Simulation summary

a-InZnO (In:Zn = 1:5), Zn atom (bonded to 4 O at 1.92 to 2.00 Å) (the highest in coupling of 3 such), defect-free, melt-quenched sample 6; r2SCAN meta-GGA (remark: such values missed their lab check; a learned potential made the glass); ⁶⁷Zn quadrupolar coupling constant C_Q: -7.8 MHz; quadrupole asymmetry parameter η: 0.62